LaAu2BiS4 in #10; DFT (r2SCAN); Au-site bond length averaged over the 6 nearest neighbours: 2.896 Å